{"compound": "ordered Mg0.5Cd0.25Zn0.25Se", "space_group": "I-42m", "method": "r2SCAN", "mass density [g/cm^3]": 4.340, "mean nearest-neighbour distance [Å]": 2.515, "unit-cell parameter a [Å]": 5.942, "lattice constant c [Å]": 11.76, "mean distance d_avg of the 4 nearest atoms from the Se site [Å]": 2.565}
{"compound": "Ca3Ag", "space_group": "P-6m2", "method": "r2SCAN", "mass density [g/cm^3]": 2.621, "mean nearest-neighbour distance [Å]": 3.290, "unit-cell parameter a [Å]": 3.983, "lattice constant c [Å]": 10.52, "mean distance d_avg of the 12 nearest atoms from the Ag site [Å]": 3.524}
{"compound": "PdTl2F6", "space_group": "Fm-3m", "system": "-2.25% uniaxial strain along [110]", "method": "r2SCAN", "mass density [g/cm^3]": 6.739, "mean nearest-neighbour distance [Å]": 2.151, "minimum first-shell coordination distance d_min of F [Å]": 1.918, "maximum first-shell F–neighbour separation r_max [Å]": 1.919, "average lateral strain [%]": 0.824}
{"compound": "MnTe2 (manganese ditelluride)", "space_group": "P-3m1", "method": "rVV10", "mass density [g/cm^3]": 6.408, "mean nearest-neighbour distance [Å]": 2.726, "unit-cell parameter a [Å]": 3.923, "lattice constant c [Å]": 6.029, "mean distance d_avg of the 6 nearest atoms from the Mn site [Å]": 2.726, "measured": "MnTe2 (Pa-3): density 6.15 g/cm³ (from lattice constant)"}
{"compound": "KAlO2", "space_group": "P41212", "method": "r2SCAN", "mass density [g/cm^3]": 2.785, "mean nearest-neighbour distance [Å]": 1.995, "unit-cell parameter a [Å]": 5.504, "lattice constant c [Å]": 7.721, "mean distance d_avg of the 4 nearest atoms from the K site [Å]": 2.745}
{"compound": "HgSnSeTe", "space_group": "Pmc21", "method": "rVV10", "mass density [g/cm^3]": 7.367, "mean nearest-neighbour distance [Å]": 2.878, "unit-cell parameter a [Å]": 4.427, "b-axis length [Å]": 4.421, "lattice constant c [Å]": 12.11}
{"compound": "MgLa2Ga3 intermetallic", "space_group": "P4/mmm", "method": "PBEsol", "mass density [g/cm^3]": 6.197, "mean nearest-neighbour distance [Å]": 3.035, "unit-cell parameter a [Å]": 3.475, "lattice constant c [Å]": 11.34, "mean distance d_avg of the 14 nearest atoms from the Mg site [Å]": 3.144}
{"compound": "In3GaSb4", "space_group": "Pmm2", "method": "r2SCAN", "mass density [g/cm^3]": 5.576, "mean nearest-neighbour distance [Å]": 2.751, "unit-cell parameter a [Å]": 4.561, "b-axis length [Å]": 9.134, "lattice constant c [Å]": 6.442, "mean distance d_avg of the 4 nearest atoms from the Sb site [Å]": 2.795}
{"compound": "Sr2CdCu intermetallic", "space_group": "R3m", "method": "r2SCAN", "mass density [g/cm^3]": 4.069, "mean nearest-neighbour distance [Å]": 3.002, "unit-cell parameter a [Å]": 4.580, "lattice constant c [Å]": 23.67, "mean distance d_avg of the 3 nearest atoms from the Cd site [Å]": 2.644}
{"compound": "cubic spinel zinc gallate", "system": "+3% uniaxial strain along [110]", "method": "HSE06", "mass density [g/cm^3]": 6.092, "mean nearest-neighbour distance [Å]": 1.974, "minimum first-shell coordination distance d_min of Ga [Å]": 1.971, "maximum first-shell Ga–neighbour separation r_max [Å]": 2.014, "average lateral strain [%]": -0.872, "measured": "unstrained ZnGa2O4 (Fd-3m): density 6.1544 g/cm³"}
{"compound": "ordered Ta1.5Nb1.5S2", "space_group": "Amm2", "method": "r2SCAN+D3(BJ)", "mass density [g/cm^3]": 9.149, "mean nearest-neighbour distance [Å]": 2.567, "unit-cell parameter a [Å]": 4.690, "b-axis length [Å]": 4.690, "lattice constant c [Å]": 15.67, "avg. distance from Nb to its 8 NNs [Å]": 2.762}
{"compound": "ordered Ba0.5Ca0.5", "space_group": "P63/mmc", "method": "r2SCAN", "mass density [g/cm^3]": 2.796, "mean nearest-neighbour distance [Å]": 4.188, "unit-cell parameter a [Å]": 4.188, "lattice constant c [Å]": 13.88, "mean distance d_avg of the 12 nearest atoms from the Ca site [Å]": 4.208}
{"compound": "cobalt lead germanide (Co2PbGe2)", "space_group": "P-3m1", "method": "r2SCAN", "mass density [g/cm^3]": 9.707, "mean nearest-neighbour distance [Å]": 2.372, "unit-cell parameter a [Å]": 4.482, "lattice constant c [Å]": 4.626, "mean distance d_avg of the 6 nearest atoms from the Pb site [Å]": 2.667}
{"compound": "Mg3Cd2ZnSe6", "space_group": "P3m1", "method": "r2SCAN", "mass density [g/cm^3]": 4.363, "mean nearest-neighbour distance [Å]": 2.564, "unit-cell parameter a [Å]": 4.218, "lattice constant c [Å]": 20.67, "mean distance d_avg of the 4 nearest atoms from the Se site [Å]": 2.584}
{"compound": "ZnAuAgSiSe4", "space_group": "I-4", "method": "HSE06", "mass density [g/cm^3]": 6.121, "mean nearest-neighbour distance [Å]": 2.408, "unit-cell parameter a [Å]": 5.613, "lattice constant c [Å]": 12.30, "mean distance d_avg of the 4 nearest atoms from the Au site [Å]": 2.615}
{"compound": "ZnYNS", "space_group": "R-3m", "method": "r2SCAN+D3(BJ)", "mass density [g/cm^3]": 4.778, "mean nearest-neighbour distance [Å]": 2.332, "unit-cell parameter a [Å]": 3.680, "lattice constant c [Å]": 35.61, "mean distance d_avg of the 4 nearest atoms from the N site [Å]": 2.176}